| formula | space group | method | polycrystalline shear wave velocity [km/s] | θ_D from the mean sound velocity [K] |
|---|---|---|---|---|
| Na4Mg4SbP3 | Cm | MACE-MPA-0 (machine-learned potential) | 2.583 | 285.6 |